r2SCAN meta-GGA predicts that the (10-10) facet of AsHf2NiP (space group P63/mmc) (9.8 Å film) has a work function of 3.9 eV.
HSE06 hybrid DFT predicts that the (11-20) facet of CuLa2Si (space group R3m) (6.3 Å film) has a density of states within about 0.2 eV of the Fermi level of 0.658 states/eV per atom.
N12 gives a neutral La interstitial in La2PdAs2 (space group P63/mmc) (30-atom cell) a density of states within about 0.4 eV of the Fermi level of 0.382 states/eV per atom.
HSE06 hybrid DFT predicts that Ba2Cl6Sr (space group Immm) has a theoretical widest gap near the Fermi level of 6.805 eV and a theoretical gap between filled and empty levels of 6.805 eV.
HSE06 hybrid DFT predicts that Pb substituting for Ga in Mo3GaSe3 (space group P63/m) (1 in 4) has a theoretical gap between filled and empty levels of 0.000 eV.
TM gives a neutral Re self-interstitial in AcMgO6Re (space group P312) (27-atom cell) a net spin moment of the cell of 1 μB and a largest spin moment on one atom of 0.823 μB.
DFT (PBEsol) gives nickel diselenide (space group I41/amd) a lattice constant a of 6.876 Å and a lattice constant c of 9.705 Å.
HISS gives a neutral Si vacancy in USiS (space group P4/nmm) (24-atom cell) a net spin moment of the cell of 17 μB and a largest spin moment on one atom of 1.880 μB.
DFT (PBEsol) predicts that As substituting for Te in Cs2PdSeTe (space group Cm) (1 in 7) has a net spin moment of the cell of 1 μB and a largest spin moment on one atom of 0.272 μB.
DFT-LDA predicts that NiPt (space group I41/amd) has an orbital moment of the most magnetic element of -0.014 μB.
r2SCAN meta-GGA predicts that a Si-on-Ni substitution in InNi3 (space group P63/mmc) (1 in 18) has a density of states within about 0.4 eV of the Fermi level of 0.862 states/eV per atom and a largest spin moment on one atom of 0.000 μB.
HSE06 hybrid DFT gives a Cr-on-Si substitution in nickel orthosilicate spinel (1 in 4) a theoretical widest gap near the Fermi level of 2.820 eV, a theoretical gap between filled and empty levels of 2.820 eV, a net spin moment of the cell of 18 μB and a largest spin moment on one atom of 1.823 μB.
r2SCAN meta-GGA gives the (110) facet of ordered Sr2.5Ca0.5Zn2 (space group P4/mmm) (8.2 Å film) a density of states within about 0.2 eV of the Fermi level of 0.882 states/eV per atom.
r2SCAN meta-GGA predicts that a neutral Ge-on-Ru antisite defect in Ge2Ru2Yb (space group I4/mmm) (25-atom cell) has a mean outward shift of the defect site's first shell of neighbours of 0.200 Å and a largest shift of a host atom of 0.204 Å.
r2SCAN meta-GGA gives a Ga-on-Zn substitution (site 2 of 3) in Al3InSr2Zn4 (space group C222) (1 in 12) a substitution energy of -0.4 eV.
r2SCAN meta-GGA gives the (100) facet of Pb2Pt (space group I4/mcm) (13.9 Å film) a mean distance to the nearest neighbour of 2.839 Å, a distance between the film's outermost nuclei of 12.92 Å and a shortest distance between two atoms of 2.745 Å.